Calculated properties

(11-20)-oriented AlMgO4Sc surface (R3m, no. 160), 8.1-Å-thick slab / optB88-vdW / electron affinity (EA): 1.94 eV